[DFT (PBEsol)] Fe4CoNi2 in Fmm2: ΔE_f = 0.02 eV/atom
[HSE06+D3] C20H16Br2 in P-1: computed minimum direct band gap = 4.338 eV
[GW (G0W0@r2SCAN)] Ge4Se3Te in Pm, under uniaxial strain of +0.8% in the [010] direction: computed minimum direct band gap = 1.191 eV
[HSE03+SOC] C8H9ClN2O3 in P-1: computed band gap E_g = 4.09 eV